DFT results

At the r2SCAN meta-GGA level, a neutral S monovacancy (V_S) in Sc₂SiS (space group Cmcm) (at the S-rich extreme) shows an energy of formation of 4.55 eV.
According to r2SCAN meta-GGA, the Ta₂Hf₂C₃ (311̄) surface (space group C2/m) (remark: on (31−1), nearest to Hf) has a r²SCAN barrier height ΔE‡ for dissociating adsorbed H₂O of 0.40 eV and an ETS(H₂O dissociation, r²SCAN) of -0.406 eV.
At the r2SCAN+rVV10 level, Bi₂Sr₃Na₃P (space group P6̄2m) shows a calculated density of 4.73 g/cc, an energy relative to competing phases of 25 meV per atom and an E_coh per atom of 2.91 eV per atom.
At the r2SCAN meta-GGA level, the NiZrSi (101) surface (space group Pnma) (NM calculation) shows a work function φ of 3.41 eV.